Calculated properties

[DFT (PBEsol)] NdTeCl in #129: highest spin magnetic moment among all atomic sites = 2.979 Bohr magnetons
[TASK] NaLi2CrO4 in #121: highest spin magnetic moment among all atomic sites = 1.054 Bohr magnetons